Formula & Symmetry & Theory & Elastic Debye temperature [K] \\
\hline
NbPd$_{2}$Al & #123 & LDA & 408.0 \\
Zn$_{2}$BiS & #166 & PBEsol & 229.3 \\
InGa3Sb4 & Cm & PET-OMat-S (machine-learned potential) & 222.5 \\
BaPtF & #166 & PBEsol & 216.9 \\